According to r2SCAN meta-GGA, Mg at the Σ13 (510)[001] STGB in fcc Cu (most energetically favourable site, 1 impurity atom per 0.98 nm²) has a shortest Mg-Cu distance from the solute of 2.69 Å, a Bader charge of the Mg solute of 1.60 e and a Voronoi volume of the Mg solute of 15.6 Å³.